Within r²SCAN+rVV10, a neutral vacant Cd site (VCd) in Cd₂Zn₂Te₃Se [C2] (cadmium chemical potential at its upper limit) is found to have a formation energy E_f of 2.77 eV.

Within r²SCAN+rVV10, Ir₄Si₅ (100) [P2₁/m] is found to have a work function of 4.71 eV.

Within hybrid DFT (HSE06), Cu₂ZnSnTe₃Se [P1] is found to have a theoretical band gap of 0.58 eV.

Within r²SCAN+U, BaW₂O₆ [C2/m] is found to have a volume of 15.7 A^3/atom.

Y₅HfN₆ [C2/m] was studied in DFT (r2SCAN), where its D_calc equals 6.99 g cm⁻³, its energy above the convex hull of competing phases equals -13 meV atom⁻¹, its cohesive energy of the solid equals 6.63 eV atom⁻¹ and its density of states at the Fermi energy equals 0.12 per eV per atom.

Within DFT (r2SCAN), HfZr₂O (103) [Pnna] is found to have a work function of 3.62 eV.

Within DD-r²SCANH with spin-orbit coupling, CuCd₂GaSe₄ [Pmn2₁] is found to have a theoretical band gap of 1.35 eV.

As measured, NaCl (Fm-3m) has a shear modulus of 14.8 GPa (treated as isotropic solid) and a Young's modulus of 40 GPa (polycrystal, hot forged). NaCl [P6₃/mmc] was studied in DFT (r2SCAN), where its shear modulus μ equals 6 GPa and its Young's modulus equals 16 GPa.